Computed values

According to MACE-MPA-0 (machine-learned potential), the point defect O_i^0 in Al2ZnS4 (Fd-3m, #227) (pure-element reservoirs, 28-atom supercell) has a formation enthalpy of -0.7 eV.
At the PET-MAD-S 1.6 (machine-learned potential) level, the point defect V_Si^0 (next to 2 Si and 2 Sn) in SnSi2 (Cm, #8) (30-atom host supercell, Sn-rich regime) shows a formation enthalpy of 2.8 eV.
At the PBE+D3(BJ) level, the point defect Se_S^0 (site 3 of 3) in Zr2S3Se (P3m1, #156) (pure-element reservoirs, 54-atom supercell) shows a formation enthalpy of 0.5 eV.
At the MACE-MPA-0+D3(BJ) (machine-learned potential) level, the point defect V_Si^0 (site 2 of 2) in ZrHfSi2O8 (Pm, #6) (pure-element reservoirs, 24-atom supercell) shows a formation enthalpy of 12.9 eV.
According to GGA-PBE, a neutral Sb vacancy (site 5 of 6) in InGa3Al2Sb6 (P3m1) (36-atom cell, from the pure elements) (remark: doubtful: it includes the strain energy of another functional's geometry) has a formation enthalpy of 2.7 eV.
According to PET-MAD-S 1.6 (machine-learned potential), the point defect Hg_As^0 (site 2 of 2) in aktashite (Hg3Cu6As4S12) (pure-element reservoirs, 25-atom supercell) has a formation enthalpy of 0.6 eV.
According to r²SCAN, the point defect W_Mo^0 (site 1 of 2) in Mo2WTaP4 (Amm2, #38) (pure-element reservoirs, 24-atom supercell) (remark: doubtful: it includes the strain energy of another functional's geometry) has a formation enthalpy of 0.5 eV.
According to GGA-PBE, a neutral F vacancy in AgHF2 (R-3m) (52-atom cell, from the pure elements) has a formation enthalpy of 3.7 eV.
According to GGA-PBEsol, the point defect Vac_B^0 in Mg2BVO6 (R3, #146) (pure-element reservoirs, 40-atom supercell) has a formation enthalpy of 10.0 eV.
According to GGA-PBEsol, the point defect V_Si^0 (site 2 of 8) in GeSi2 (Cm, #8) (36-atom host supercell, Ge-rich regime) (remark: doubtful) has a formation enthalpy of 2.9 eV.
At the GGA-PBE level, the point defect V_O^0 (next to 6 Mg) in ZnMg2O3 (P-3m1, #164) (+1.2% biaxial strain in the (0001) plane (cubic {111}), 24-atom supercell, referenced to the pure elements) shows a formation enthalpy of 6.6 eV.
At the GGA-PBE level, the point defect Cu_i^0 in AlGa2As3 (I-4m2, #119) (biaxially strained by +1% in the (001) plane, supercell of 30 atoms, pure-element chemical potentials) shows a formation enthalpy of 1.7 eV.
According to GGA-PBE, a neutral Rb vacancy in RbLaS2 (R-3m) (under -2% of biaxial strain in the (0001) plane, 28-atom cell, from the pure elements) has a formation enthalpy of 3.4 eV.
At the PET-OMAD-S (machine-learned potential) level, the point defect P_Ni^0 (11-fold site) in Ni2P (P31m, #157) (27-atom host supercell, P-rich regime) shows a formation enthalpy of 1.5 eV.
At the SevenNet-0 (machine-learned potential) level, a neutral N vacancy (site 1 of 6) in Sc8InGaAl2N12 (P-1) (24-atom cell, from the pure elements) shows a formation enthalpy of 2.6 eV.
According to PBE+D3(BJ), a neutral O interstitial in TiSnS3Se (P3m1) (under +1.6% of biaxial strain in the (0001) plane, 24-atom cell, from the pure elements) (remark: doubtful: the cells may differ in a second way, such as a distortion that only some of them made, so their differences needn't come from the stated change) has a formation enthalpy of -1.2 eV.
At the GFN1-xTB (tight binding) level, a neutral Si vacancy in beta-tin Si (I41/amd) (32-atom cell, from the pure elements) shows a formation enthalpy of 0.3 eV. Experimentally, Si (Fd-3m) has a vacancy formation energy of 3.6 eV (error 0.5 eV).
At the MACE-MPA-0+D3(BJ) (machine-learned potential) level, a neutral S vacancy in Mo2SSe3 (P-3m1) (36-atom cell, from the pure elements) shows a formation enthalpy of 3.2 eV.
According to GGA-PBE, the point defect V_Mo^0 (site 3 of 3) in Mo3WSTe7 (P3m1, #156) (pure-element reservoirs, 36-atom supercell) (remark: doubtful: it includes the strain energy of another functional's geometry) has a formation enthalpy of 3.0 eV.
At the LDA level, the point defect V_Ga^0 in GaIn3Se2S2 (R3m, #160) (biaxially strained by +2.4% in the (0001) plane (ordered-cell indices), supercell of 32 atoms, chemical potentials of the pure elements) (remark: doubtful: it includes the strain energy of another functional's geometry) shows a formation enthalpy of 2.2 eV.
At the SCAN level, the point defect V_Ni^0 in Ni2CoSi6 (Immm, #71) (pure-element reservoirs, 36-atom supercell) (remark: doubtful: it includes the strain energy of another functional's geometry) shows a formation enthalpy of 2.8 eV.
At the GGA-PBE level, the point defect H_i^0 in NbTa2N3 (Pmc2_1, #26) (pure-element reservoirs, 24-atom supercell) shows a formation enthalpy of 0.8 eV.
According to GGA-PBE, a neutral Hf vacancy in Sr2HfZrO6 (P4/mbm) (40-atom cell, from the pure elements) has a formation enthalpy of 16.7 eV.
At the GGA-PBE level, the point defect V_Ag^0 (site 1 of 3) in Ag5Au3 (P-6m2, #187) (24-atom host supercell, Ag-rich regime) (remark: doubtful) shows a formation enthalpy of 0.7 eV.
According to r²SCAN, the point defect V_Li^0 (next to 5 Li and 3 Sn) in Sn2Li5 (R-3m, #166) (28-atom host supercell, Sn-rich regime) (remark: doubtful) has a formation enthalpy of 0.4 eV.
According to r²SCAN, the point defect V_O^0 (site 6 of 6) in Zn5MgO6 (Cm, #8) (pure-element reservoirs, 36-atom supercell) has a formation enthalpy of 4.6 eV.
According to GGA-PBEsol, a neutral Al-on-Bi antisite (site 2 of 2) in ScBi2AlO6 (R3) (30-atom cell, from the pure elements) has a formation enthalpy of -2.5 eV.
At the LDA level, the point defect In_Al^0 in AlInSb2 (P-4m2, #115) (pure-element reservoirs, 32-atom supercell) shows a formation enthalpy of 0.1 eV.
At the LDA level, the point defect Mo_W^0 in MoWS2Se2 (P3m1, #156) (pure-element reservoirs, 24-atom supercell) (remark: doubtful: it includes the strain energy of another functional's geometry) shows a formation enthalpy of -0.4 eV.
According to r²SCAN, a neutral S vacancy (site 1 of 2) in LiHS (Pmc21) (24-atom cell, from the pure elements) has a formation enthalpy of 2.6 eV.
According to WC, the point defect V_Si^0 in PtSrSi (P2_13, #198) (pure-element reservoirs, 24-atom supercell) (remark: doubtful: it includes the strain energy of another functional's geometry) has a formation enthalpy of 3.4 eV.
According to r²SCAN, the point defect V_O^0 (12-fold site) in YLaO3 (P3m1, #156) (pure-element reservoirs, 30-atom supercell) has a formation enthalpy of 6.8 eV.